Computed values

monoclinic hafnium oxide, F(i)-Ti(Hf) associate, charge -2, spin 1/2, about C1 symmetry, nucleus: Hf with 7 O at 2.01 to 2.32 Å, 3.72 Å from the atom with the most spin; DD-PBE0 on HSE06 geometries; spin-up minus spin-down electron count in the atom's Voronoi cell: 0.004 electrons
dmbd adsorbed on Al/Ru-terminated RuAl(110), dmbd: 2,3-dimethylbutadiene; detailed balance with unit sticking on optB88-vdW//rev-vdW-DF2 (remark: the same calculation in rev-vdW-DF2 missed its lab check on binding energies); desorption rate constant at 200 °C, log10(k/s⁻¹): -4.3; desorption rate constant at 300 °C, log10(k/s⁻¹): -0.3; desorption rate constant at 400 °C, log10(k/s⁻¹): 2.4
HfSiO4 (I41/amd), vacancy of O next to a vacancy of O, charge -2, atom: O with 1 Si at 1.58 Å and 1 Hf at 2.01 Å, 4.2 Å from the defect; PBEsol ΔSCF on r²SCAN geometries (remark: such values missed their lab check); ΔBE(O 1s) vs. defect-free bulk: -1.29 eV
wurtzite aluminum nitride, Mg(Al)-Be(Al) associate, charge -1, spin 1/2, about Cs symmetry, nucleus: N with 4 Al at 1.88 to 1.90 Å, 2.92 Å from the atom with the most spin, mean of 2 alike; HSE06; smallest-magnitude principal value of the ¹⁴N hyperfine tensor: -0.23 MHz; ¹⁴N A-tensor eigenvalue of intermediate magnitude: -0.27 MHz; A(¹⁴N) principal value (largest in magnitude): 5.18 MHz; core-polarization contribution to the ¹⁴N isotropic hyperfine coupling constant: -1.66 MHz
a-Ga-Zn-O (cation ratio Ga:Zn = 1:1), O atom (neighbours Ga at 1.79 Å (which has 4 O), Ga at 1.84 Å (4 O), Zn at 2.00 Å (5 O); 3.18 Å from the defect) at an O vacancy holding one H (charge +1; as H on metal; the missing O was bonded to 2 Ga and 1 Zn; nearest metals Ga at 1.8 Å, Zn at 2.1 Å, Ga at 2.8 Å, Zn at 2.9 Å and Ga at 3.2 Å); r²SCAN ΔSCF (remark: not checked against measurements; a learned potential made the glass; without the cell's charged background, about 0.2 eV higher per unit of positive charge); O 1s XPS binding energy shift vs. the mean over O atoms in the defect-free film: 0.56 eV
pristine Ir(111) slab, band of the C-H stretch of CH bonded to two C, Ir and Pt (2 modes per cell) at the reacting site after the step Pt(MeCp)Me3 → C9H15Pt* + H* (Pt(MeCp)Me3 dissociates at a C-H bond of the ring's methyl), computational cell 1.0 nm² in area; r²SCAN+rVV10 (remark: such values missed their lab check in r2SCAN+rVV10; the product may have lower forms); intensity-weighted band center in the harmonic approximation: 3156 cm^-1; Morse-estimated fundamental ν01: 3027 cm^-1; harmonic freq. (deuterated, H → D): 2330 cm^-1
interstitial H near Si3N4 on polar GaN faces, in a-Si3N4, 4.7 Å from the Si3N4/GaN(000-1) interface (N face, interface 2), bound to 1 N for q = +1 and 1 Si for q = -1; HISS (remark: one site in one model; the same calculation in HSE06 missed its lab check); energy of the +1/-1 transition level relative to the valence-band edge of GaN: 3.54 eV
bixbyite indium oxide, La(In), C2 site of the In sublattice, net charge +2, 1x10^20 defects per cm^3, ignoring scattering by free electrons and holes; PBEsol (partly with r²SCAN force constants) + T-matrix and Boltzmann transport (remark: the same calculation in r2SCAN missed its lab check on dopants that give free carriers; the defect's scattering is probably a little low; rough, as an atom is too loosely held to be harmonic); mean phonon-defect scattering rate τ⁻¹ at 0.5 THz from the force-constant perturbation VK alone: 1.2 ns⁻¹; mean phonon-defect scattering rate τ⁻¹ at 1 THz from the force-constant perturbation VK alone: 40 ns⁻¹; mean phonon-defect scattering rate τ⁻¹ at 1.5 THz from the force-constant perturbation VK alone: 150 ns⁻¹; mean phonon-defect scattering rate τ⁻¹ at 2 THz from the force-constant perturbation VK alone: 94 ns⁻¹; mean phonon-defect scattering rate τ⁻¹ at 3 THz from the force-constant perturbation VK alone: 110 ns⁻¹; mean phonon-defect scattering rate τ⁻¹ at 4 THz from the force-constant perturbation VK alone: 93 ns⁻¹
amorphous In-Ga oxide (In:Ga = 1:1), O atom (neighbours Ga at 1.92 Å (which has 4 O), In at 2.15 Å (5 O), In at 2.25 Å (6 O), In at 2.34 Å (6 O); 3.96 Å from the defect) at an O vacancy (charge +2; the missing O was bonded to 1 In and 2 Ga; nearest metals Ga at 2.1 Å, In at 2.3 Å, Ga at 2.4 Å, Ga at 3.0 Å and In at 3.5 Å), 1 eV broadening, energy scale calibrated to ZnO's measured peak; r²SCAN with half a core hole (remark: such values missed their lab check; a learned potential made the glass); O K-edge onset energy (σ = 0.25 Mb): 531.70 eV; E_centroid (O K-edge XAS, 528–548 eV): 538.38 eV; E_peak (O K-edge XAS, peak 1 of 2): 533.9 eV; O K-edge NEXAFS peak energy (2nd peak out of 2): 537.6 eV
ZrO2 in the polar orthorhombic Pca2_1 structure with S substituted on 1.56% of the anion sites, zero stress, Zr32O63S supercell, single domain, axis 1 ∥ long axis, axis 3 ∥ P (fluorite reference); r²SCAN+rVV10; clamped-ion term e33^(0): 0.64 C/m²; e33, ionic part: -2.35 C/m²; frozen-ion elastic constant C33: 410 GPa
the reaction CH3O* → HCHO* + H* on Al/Cu-terminated θ-CuAl2(101); harmonic transition-state theory on r²SCAN+rVV10//rev-vdW-DF2 (remark: the same calculation in rev-vdW-DF2 missed its lab check on barriers); lg(k_fwd/s⁻¹) at 200 °C: -3.2; lg(k_fwd/s⁻¹) at 300 °C: -0.5; lg(k_fwd/s⁻¹) at 400 °C: 1.4; log₁₀(k_−1/s⁻¹), reverse step, per site with θ = 1 for each reacting adsorbate, T = 300 °C: 3.8
an O vacancy holding one H in amorphous In-Ga-Sn oxide (In:Ga:Sn = 4:1:1), mean over sites; HISS (remark: a learned potential made the glass; not checked against measurements); energy of reaction per H for incorporation of H from H2 gas into the vacancy, q = 0 before and +1 after filling, EF at CBM (negative = exothermic): -0.40 eV; energy of reaction per H for incorporation of H from H2 gas into the vacancy, q = +2 before and +1 after filling, EF at CBM (negative = exothermic): -0.66 eV
Si(110), with one H on each top Si atom, F atom (in C5H3F6O2; bonded to C; one of 6 alike) of reacted hexafluoroacetylacetone (enol) (turned into C5H3F6O2 (with H from the slab, on Si)), coverage 0.80 per nm²; r²SCAN ΔSCF on r²SCAN+rVV10 geometries (remark: its lab check passed, but had no case like this; other products may be lower); F 1s core ionization energy (relative to the vacuum level of the surface with no adsorbate, calibrated using one experimental peak): 693.01 eV
alpha-tin monoxide, N(O)-F(O) associate, charge 0, C2 symmetry, atom: the defect's N, with 4 Sn as neighbours; r²SCAN; on-site force constant along the stiffest axis (all other atoms fixed): 14.9 eV/Å²; intermediate principal value of the onsite force-constant tensor Φii (all other atoms clamped): 12.5 eV/Å²; minimum principal value of the onsite force-constant tensor Φii (all other atoms clamped): 10.1 eV/Å²
lone yttrium adatom on suspended monolayer 1H-WS2 with one oxygen dopant replacing an S atom of the upper face, saddle-point geometry for through-sheet diffusion; r²SCAN+rVV10; d_min(Y–S): 2.62 Å; structural deformation energy of the sheet: 9.99 eV
monoclinic zirconia, Ti(Zr)-C(O) associate, charge +1, spin 1/2, on the O site with 3 Zr at a mean 2.09 Å, about C1 symmetry, nucleus: Zr with 6 O at 2.04 to 2.28 Å and 1 C at 2.39 Å, 2.39 Å from the atom with the most spin; r²SCAN on HSE06 geometries (remark: this charge is never the stable one); spin-up minus spin-down electron count in the atom's Voronoi cell: 0.011 electrons
amorphous In-Zn oxide (In:Zn = 1:2), O atom (bonded to 2 In and 2 Zn; 3.48 Å from the defect) at an O vacancy (charge +2; the missing O was bonded to 2 In and 2 Zn; nearest metals In at 2.2 Å, Zn at 2.2 Å, In at 2.3 Å, Zn at 2.8 Å and Zn at 3.4 Å); r²SCAN (remark: not checked against measurements; a learned potential made the glass; without the cell's charged background, about 0.2 eV higher per unit of positive charge; with the core hole its sign may differ); ΔEB(O 1s, initial state) with respect to the pristine-film O average: -0.15 eV; initial-state O 1s core-level binding energy shift relative to the same atom in the defect-free structure: -0.30 eV
4H-SiC (P63mc), N on C's site next to interstitial N, on the quasi-cubic site of C, net spin 0 μB at charge +2 and 1 μB at charge +1; r²SCAN (remark: the pair isn't bound at some charges; such values missed their lab check); relaxation energy in charge state +2, from the equilibrium geometry of charge state +1: 0.40 eV; mean number of phonons emitted (Huang–Rhys factor) on relaxing in charge state +2 from the charge +1 geometry: 5.5; effective phonon energy ħΩ in charge state +2, along the +2/+1 configuration coordinate: 66 meV; relaxation energy in charge state +1, from the equilibrium geometry of charge state +2: 0.44 eV; mean number of phonons emitted (Huang–Rhys factor) on relaxing in charge state +1 from the charge +2 geometry: 5.7; effective phonon energy ħΩ in charge state +1, along the +2/+1 configuration coordinate: 71 meV
a-In-Ga-O (cation ratio In:Ga = 3:1), O atom (bonded to 4 In; 3.71 Å from the defect) at interstitial H (charge +1; as a hydroxyl; nearest metals In at 2.6 Å, In at 2.6 Å, In at 2.6 Å, In at 2.8 Å and In at 3.2 Å); r²SCAN (remark: not checked against measurements; a learned potential made the glass; includes a lasting rearrangement of the glass; without the cell's charged background, about 0.2 eV higher per unit of positive charge; with the core hole its sign may differ); ΔEB(O 1s, initial state) with respect to the pristine-film O average: 0.00 eV; initial-state O 1s core-level binding energy shift relative to the same atom in the defect-free structure: 0.12 eV
RhSi (rhodium silicide) (Pnma), Zn impurity, chemical potentials bounded by the elemental phases or spontaneous vacancy formation, competing compounds not considered; optB86b-vdW on r²SCAN geometries (remark: not checked against measurements); equilibrium activation energy for diffusion by the interstitial mechanism, relative to its most stable site (Rh-rich limit): 2.98 eV; equilibrium activation energy for diffusion by the interstitial mechanism, relative to its most stable site (Si-rich limit): 2.42 eV
SiClF3 on Co/Si-terminated CoSi2(110); optB88-vdW//rev-vdW-DF2 (remark: the same calculation in rev-vdW-DF2 missed its lab check); binding energy to the surface (negative if bound): -0.37 eV; ΔEf [HF(g)/SiH4(g)/HCl(g)/H2(g) reference]: -5.19 eV
non-crystalline Al2SiO5, reaction Si-O + H2 → Si-H + H-O of one molecule with one Si-O bond, product state of a bond of 1.64 Å taken as typical, attacked Si having 4 O neighbours, leaving O having 1 Si and 2 Al neighbours at 128° and 132° from the bond; r²SCAN+rVV10 (remark: a learned potential made the glass; other bonds change too); Si–O distance (attacked atom to leaving atom): 2.81 Å; distance of the molecule's attacking hydrogen atom from the attacked silicon atom: 1.43 Å; H(attacking)–H(transferred) distance: 3.18 Å; interatomic distance between the departing O and the migrating H: 0.98 Å
aqueous YCl2(H2O)-OY(OH)2(H2O) + H2O2 reaction (Y–O cleaved, etchant O–O bond preserved, Y2O3 cluster model), 3 extra explicit H2O, [etchant] = 1 M, incoming ligand coordinates to the metal first; ωB97M-V/SMD//B3LYP-D4 (remark: this method missed its lab check; the metal has fewer neighbors than in many solids, so may react far more easily than its film; the metal may hold too few waters; ωB97M-V's barriers on metals are below measured ones; forms with a further bridge, which can be much lower, were left out); overall free-energy barrier ΔG‡ (25 °C, largest climb from the reactants or any earlier minimum): 49.8 kJ mol⁻¹; log10 k (Eyring, per bond, k in s⁻¹, 25 °C, 1 M etchant): 4.1
amorphous In-Ga-Zn-O (In:Ga:Zn = 3:1:2), O atom (bonded to 3 In; 3.45 Å from the defect) at interstitial H (charge -1; as a hydroxyl; nearest metals Ga at 2.3 Å, Zn at 2.6 Å, In at 2.7 Å, Ga at 2.8 Å and In at 2.8 Å); r²SCAN (remark: such values missed their lab check; a learned potential made the glass; it may ionize in a larger cell; metals trap two of the electrons, and in HSE06 such forms are almost never as stable as charge +1); ¹⁷O NMR quadrupolar coupling parameter C_Q: 3.76 MHz; EFG tensor asymmetry: 0.30
ferroelectric lithium niobate, Pt(i); DD-RSH-CAM (remark: a lower state may be missing; spin-orbit coupling matters here, and is left out; less sure for a partly filled d or f shell; a charge may not be stable; the guest may have taken a host atom's site; this method missed its lab check); (4+/3+) transition level above the valence band: 3.84 eV; (4+/3+) transition level below the conduction band: 2.36 eV; (3+/2+) triple donor level above the valence band: 3.90 eV; (3+/2+) triple donor level below the conduction band: 2.29 eV
c-boron nitride, La(B), defect charge +2, concentration 1e20 cm⁻³, carrier-phonon scattering not included; r²SCAN + T-matrix and Boltzmann transport (remark: this method missed its lab check on dopants that give free carriers; the defect's scattering is probably a little low); mean phonon relaxation rate due to defect scattering at 3 THz: 6.5 ns⁻¹; mean phonon relaxation rate due to defect scattering at 4 THz: 99 ns⁻¹; mean phonon relaxation rate due to defect scattering at 6 THz: 450 ns⁻¹; mean phonon relaxation rate due to defect scattering at 8 THz: 91 ns⁻¹; mean phonon relaxation rate due to defect scattering at 12 THz: 91 ns⁻¹; mean phonon relaxation rate due to defect scattering at 16 THz: 150 ns⁻¹
amorphous In-Ga oxide (In:Ga = 1:2), H atom (neighbours Ga at 1.53 Å (which has 3 O); nearest O at 2.43 and 2.58 Å) at an O vacancy holding two H (charge 0; as two H on metals; the missing O was bonded to 2 Ga; nearest metals Ga at 1.7 Å, Ga at 1.9 Å, Ga at 2.6 Å, In at 3.4 Å and In at 3.5 Å); r²SCAN (remark: such values missed their lab check, which had only other elements; a learned potential made the glass; includes a lasting rearrangement of the glass); ²H quadrupolar coupling constant (C_Q): 0.085 MHz; EFG tensor asymmetry: 0.12
a-In-Zn-O (cation ratio In:Zn = 2:1), H on metal at interstitial H (charge -1); LAK on r²SCAN geometries (remark: such values missed their lab check, which had only other elements; a learned potential made the glass; some sites may ionize in a larger cell; some sites aren't minima in HSE06; some sites include a lasting rearrangement of the glass; most sites probably have a lower form); arithmetic mean of the ²H C_Q magnitudes at 33 sites: 0.055 MHz; minimum magnitude of the ²H quadrupolar coupling constant C_Q over 33 sites: 0.020 MHz; maximum magnitude of the ²H quadrupolar coupling constant C_Q over 33 sites: 0.087 MHz; site-to-site variation in the absolute ²H quadrupole coupling constant C_Q (1σ, 33 sites): 0.016 MHz; site-averaged ²H quadrupolar coupling magnitude abs(C_Q) over 13 sites bonded to 2 In: 0.058 MHz; average absolute quadrupolar coupling constant C_Q of H-2, 9 sites bonded to 1 In and 1 Zn: 0.058 MHz
SiF2I2(a) → SiFI2(a) + F(a) on Ti5Si3(0001)-Si/Ti; harmonic transition-state theory on rev-vdW-DF2 (remark: this method missed its lab check on barriers; the program warned about an electronic state; an adsorbate has partly split; the barrier may be too low, as DFT didn't follow the whole path; it probably has a faster way to split); lg(k_fwd/s⁻¹) at 200 °C: 10.1; lg(k_fwd/s⁻¹) at 300 °C: 10.6; lg(k_fwd/s⁻¹) at 400 °C: 10.9
zinc blende AlN with Be on 16.7% of the cation sites and Sn on 16.7% of the cation sites, stress-free, one quasi-random Al32Be8Sn8N48 cell; r²SCAN+rVV10; effective CN of Al: 4.0; average bond distance of Al to its bonded neighbors: 1.892 Å; effective CN of Sn: 4.0; average bond distance of Sn to its bonded neighbors: 2.043 Å; effective CN of Be: 3.9; average bond distance of Be to its bonded neighbors: 1.825 Å
elementary step MoBr2* → MoBr* + Br* on Br-covered Mo(110) with 6.2 preadsorbed Br atoms per nm², slab area 1.12 × 10⁻¹⁴ cm² per cell; RPBE//rev-vdW-DF2 (remark: this method puts whole depositions too far uphill; an adsorbed state may be short-lived); surface reaction energy ΔE, each adsorbate in its own cell: -0.89 eV
reaction Ru(Me-amd)2(CO)2* → Ru(Me-amd)2(CO)* + CO* on Ru(0001) precovered with 7.5 O per nm², 1.59 nm² cell, Me-amd: N,N'-dimethylacetamidinate; optB88-vdW//rev-vdW-DF2 (remark: the same calculation in rev-vdW-DF2 missed its lab check on clean surfaces' barriers; the barrier may be far too high, as the path may not begin at the reactant's lowest pose; the clean surface was searched harder than the layer); transition-state destabilization relative to the clean surface, both energies referenced to the gas (positive = less stable): 1.68 eV